DFT results

According to LDA, Mn2PBr (space group P3m1, No. 156) has a mean Fermi velocity of 1.760 10⁵ m/s and a largest spin moment on one atom of 3.293 μB.
According to PET-MAD-S 1.6 (machine-learned potential), Al3Ga4N3As4 (space group R3m, No. 160) has a formation energy of -0.4 eV/atom.
At the GW (G0W0 from PBE) level, vacancy-ordered double perovskite TiRb2Cl6 (space group Fm-3m, No. 225) shows a calculated smallest direct gap of 4.818 eV.
According to r2SCAN, AlAsSe2Te2 (space group P-6m2) (remark: doubtful) has a density of states within about 0.2 eV of the Fermi level of 0.558 states/eV per atom.
According to PBEsol, ScNbO4 (space group P-4m2) has a lowest optical phonon at the zone centre (negative if imaginary) of -142.5 cm⁻¹.
According to PBEsol, yttrium scandium indium nitride (Y2ScInN4) (space group I-4m2, No. 119) has a hole mass (harmonic mean over directions) of 0.418 m_e, a shear modulus (Hill average) of 108.4 GPa, a Young's modulus (Hill average) of 270.3 GPa, an elastic constant C11 of 322.0 GPa and an elastic constant C12 of 93.31 GPa.
At the PBEsol level, gamma-TiCu (space group P4/nmm) shows a density of states within about 0.2 eV of the Fermi level of 0.603 states/eV per atom and a mean Fermi velocity of 3.908 10⁵ m/s.
According to PBEsol, KInS2 (space group R-3m) (-0.75% biaxial strain in the (0001) plane) has a lattice constant a of 3.848 Å, a lattice constant c of 21.80 Å, a density of 3.885 g/cm³, a mean distance to the nearest neighbour of 2.764 Å, a shortest distance from S to its first shell of neighbours of 2.643 Å and a longest distance from S to its first shell of neighbours of 2.643 Å. Experimentally, KInS2 (α-NaFeO2 type, R-3m) has a = 3.875, c = 21.794 Å (normal conditions, quenched high-pressure phase).